4H-silicon carbide, diffusion of the B_Si-V_Si complex, path: the lowest for long-range travel within one plane, charge -2 | DFT-HSE06 (remark: a rival form or path lies close; the pair may not be bound; the supercell may bias an open shell's anisotropy; not checked against measurements) | lowest principal component of the activation elastic dipole tensor, transition state minus the orientation average of the ground state (positive if the crystal expands) -11.9 eV | middle principal value of the elastic dipole difference between the transition state and the orientational average of the ground state, positive for expansion -0.6 eV | highest principal value of the activation elastic dipole tensor (saddle point minus orientation-averaged ground state, positive for expansion) 10.7 eV